Task: estimate the PBE0-D3(BJ) result for the gas-phase reaction Sb(OH) → Sb + OH.
Answer: interatomic distance from antimony to the oxygen atom of the leaving ligand in the reactant 1.969 angstrom, sum of Wiberg-Mayer bond orders to the leaving ligand 0.92, relaxed force constant of the bond that breaks 315 N/m, sum of Bader atomic charges over the leaving ligand in the reactant -0.61 e and electronic dissociation energy to frozen fragments 301 kJ/mol

Q: What does PBE0-D3(BJ) give for the gas-phase reaction SbCl3(OH2) → SbCl3 + H2O (remark: a ligand is only loosely held)?
A: The interatomic distance from antimony to the oxygen atom of the leaving ligand in the reactant is 2.757 angstrom, the sum of Wiberg-Mayer bond orders to the leaving ligand is 0.10, the sum of Bader atomic charges over the leaving ligand in the reactant is 0.02 e and the electronic dissociation energy to frozen fragments is 38 kJ/mol.